Simulation summary

PBEsol run on SnGe2 (Pmm2), Bi_{Sn} defect (site 2 of 4), 1-in-8 replacement finished: substitution energy = 0.73 eV
rev-vdW-DF2 run on La2Ir4CuP3 (P-4m2), Lu_{La} defect, 1-in-6 replacement (remark: doubtful: it includes the strain energy of another functional's geometry) finished: substitution energy = 0.36 eV
vdW-DF-cx run on AgGa6Sn (P4/mmm), Cu_{Ag} defect, 1-in-4 replacement (remark: doubtful: it includes the strain energy of another functional's geometry) finished: substitution energy = 0.28 eV
r2SCAN+rVV10 run on Cu2InAlS3Se (P1), Hg_{Cu} defect (site 1 of 2), 1-in-8 replacement finished: substitution energy = 1.79 eV